First-principles data

Compound	Symmetry	Functional	Mean atomic volume [Å3/atom]
orthorhombic LaPd₄Au	Cmmm	r2SCAN	18.9